one Mn atom on free-standing monolayer 1T-ZrS2 with one S vacancy in the upper face (at the transition state for passing through) was studied in r2SCAN+rVV10 (remark: the spin state depends on the k-mesh), where its Hirshfeld moment of Mn equals 3.98 μB and its net spin moment equals 3 μB. Within DD-RSH-CAM, Sn at the La position in rhombohedral perovskite AlLaO3 (remark: this method missed its lab check) is found to have a highest stable charge of 1 e and a lowest stable charge of -1 e. Within LAK on r2SCAN geometries, an O atom (bonded to 2 In, 1 Ga and 1 Zn; 3.73 Å from the defect) at an O vacancy (charge 0; the missing O was bonded to 1 In, 1 Ga and 1 Zn; nearest metals In at 1.7 Å, Zn at 2.0 Å, Ga at 2.1 Å, Zn at 2.8 Å and Ga at 3.1 Å) in amorphous InGaZnO4 cooled from the melt at 3 K/ps (remark: such values missed their lab check; a learned potential made the glass; it may ionize in a larger cell) is found to have a quadrupole coupling C_Q of ¹⁷O of 2.92 MHz. the reaction CHC(CF3)O* + O* → CC(CF3)O* + OH* on the Ru(0001) surface was studied in rev-vdW-DF2, where its C-H distance in the transition state (breaking bond) equals 1.49 Å, its H-O distance in the transition state (forming bond) equals 1.28 Å, its magnitude of the transition state's imaginary frequency (rigid slab) equals 1658 cm-1, its net Bader charge on the adsorbate in the transition state equals -1.62 e and its zero-point correction to the forward barrier equals -0.15 eV.